First-principles data

Compound, Symmetry, System, Method, Bader charge of Rh [e], Magnetic moment of Rh [μB], Relaxation volume [Å³], Shortest Rh-N distance [Å], Shortest Rh-Hf distance [Å]
HfN (hafnium nitride), Fm-3m, "one excess Rh atom, kick-out configuration on an N site", r²SCAN, -1.46, 0, 25.9, 1.96, 2.38